{"formula": "Zn4SeS3F4", "sg": "P1", "xc": "hybrid DFT (HSE06)", "remark": "doubtful: it includes the strain energy of another functional's geometry", "formation energy referenced to the C2 phases of ZnSeF and ZnSF [meV atom⁻¹]": 2.765}